At the DFT-PBE level, NbTaNaKO6 (R3m, rhombohedral) (remark: doubtful: the cell and its end members may not have kept one structure) shows an energy of mixing from K2TaNbO6 and Na2TaNbO6 in the R3m structure of 2.946 meV/atom.